| formula | space group | method | formation energy [eV per atom] |
|---|---|---|---|
| InNiCu2 | No. 216 | WC | -0.03 |
| Mo4W2NbHf | No. 123 | DFT-PBEsol | -0.10 |
| GeZr3O8 | No. 25 | DFT-PBE | -2.84 |
| Hg2Zn3S2Se3 | R3m | DFT-PBEsol | -0.47 |